compound & space group & functional & formation energy from the elements [eV/atom] \\
\hline
Br3 N1 Sn3 & P-6, No. 174 & r2SCAN+rVV10 & -0.40 \\
La1 Nb6 S8 & P-3, No. 147 & r2SCAN+rVV10 & -1.38 \\
Ba1 Ca1 F8 & P2/m, No. 10 & r2SCAN+rVV10 & -2.46 \\
Ac1 Al2 Cu2 & I4/mmm, No. 139 & r2SCAN meta-GGA & -0.36 \\
cubic antiperovskite La3AlN & - & r2SCAN+rVV10 & -0.91 \\
Mo6 Na1 S8 & P-3, No. 147 & r2SCAN meta-GGA & -0.73 \\
La1 Ru1 Si1 & P4/nmm, No. 129 & r2SCAN meta-GGA & -0.85 \\
Al1 Si1 Y1 & Cmcm, No. 63 & optB86b-vdW & -0.67 \\